Simulation summary

When the insertion reaction SnCl4 + SiH2 → Sn(SiH2Cl)Cl3 in the gas phase is calculated with ωB97X-D3(BJ), the Sn-Cl distance (broken bond, in the product) is 3.67 Å, the Sn-Cl Mayer bond order (broken bond, in the product) is 0.03, the Sn-Si distance (new bond in the product) is 2.53 Å, the Sn-Si Mayer bond order (new bond in the product) is 0.86, the Si-Cl distance (new bond in the product) is 2.04 Å and the Si-Cl Mayer bond order (new bond in the product) is 1.18. When gaseous SnCl(OMe)⁺ (doublet, cation of: chloro(methoxo)tin) is calculated with ωB97X-D3(BJ), the Sn-Cl distance is 2.290 Å, the Sn-O distance is 2.295 Å and the Cl-Sn-O angle is 87 degrees. When the pre-reaction complex of the gas-phase ligand exchange SnCl2 + AlH3 → SnHCl + AlH2Cl (spin multiplicity 1) is calculated with ωB97X-D3(BJ), the Sn-Cl distance (bond that the reaction breaks) is 2.33 Å, the Sn-Cl Mayer bond order (bond that the reaction breaks) is 1.01, the Al-H distance (bond that the reaction breaks) is 1.65 Å, the Al-H Mayer bond order (bond that the reaction breaks) is 0.70, the Sn-H distance (bond that the reaction forms) is 2.30 Å and the Sn-H Mayer bond order (bond that the reaction forms) is 0.24. We ran ωB97X-D3(BJ) on gaseous SnCl3(OSiMe3) (name: trichloro(trimethylsiloxo)tin) and found that its Sn-Cl distance (center to ligand) is 2.283 Å, its Sn-O distance is 1.905 Å, its Cl-Sn-Cl angle is 109 degrees, its smallest Cl-Sn-O angle is 108 degrees and its largest Cl-Sn-O angle is 111 degrees. When gaseous SnCl2(NHMe2) is calculated with PBE0-D3(BJ), the Sn-Cl distance (centre to ligand) is 2.421 Å, the Sn-N distance (centre to ligand) is 2.360 Å, the intrinsic atomic orbital charge on the central Sn is 0.69 e and the Bader charge on the central Sn is 1.19 e. When gaseous SnCl2(NMe3) (name: dichloro(trimethylamine)tin) is calculated with ωB97X-D3(BJ), the Sn-Cl distance (center to ligand) is 2.400 Å, the Sn-N distance is 2.368 Å, the Cl-Sn-Cl angle is 98 degrees and the Cl-Sn-N angle is 89 degrees. We ran ωB97X-D3(BJ) on gaseous SnCl2(NH2)2 (name: diamidodichlorotin) and found that its Sn-Cl distance (center to ligand) is 2.309 Å, its Sn-N distance (center to ligand) is 1.988 Å, its Cl-Sn-Cl angle is 106 degrees, its smallest Cl-Sn-N angle is 105 degrees, its largest Cl-Sn-N angle is 116 degrees and its N-Sn-N angle is 110 degrees. When gaseous SnCl(OH)⁺ (doublet, cation of: chloro(hydroxo)tin) is calculated with ωB97X-D3(BJ), the Sn-Cl distance is 2.251 Å, the Sn-O distance is 1.918 Å and the Cl-Sn-O angle is 113 degrees.